At the r2SCAN level, CrMn<sub>2</sub>Co in P4/mmm (remark: doubtful) shows a net spin moment of 1.25 μ_B/atom.
According to HSE12, the Ag<sub>9</sub>Cu (101) surface in P4/m (13.5 Å slab) has a work function φ of 3.97 eV.
According to HSE06, Sc5CuS8 in F-43m has an atomic volume of 21.3 Å³ per atom.
At the mBEEF level, ordered Cd<sub>0.5</sub>Hg<sub>0.5</sub>Te in P3<sub>1</sub>21 shows a calculated largest eigenvalue gap in the neighborhood of the Fermi level of 1.141 eV and a calculated energy of the lowest unoccupied state relative to the highest occupied state of 1.141 eV.